First-principles data

Pt on Si's site next to interstitial Li in diamond cubic Si [Fd-3m] (charge -1, spin 1, about Cs symmetry, nucleus: Si with 1 Pt at 2.33 Å, 3 Si at 2.34 to 2.35 Å and 1 Li at 2.63 Å, 2.33 Å from the atom with the most spin) was studied in HSE06 (remark: the ground state is unsure; sensitive to the k-mesh; rough, as it's sensitive to the k-mesh; the isotropic part lacks core polarization), where its isotropic ²⁹Si hyperfine coupling a equals -7.23 MHz and its axial ²⁹Si hyperfine coupling b (A∥ = a + 2b) equals -5.46 MHz.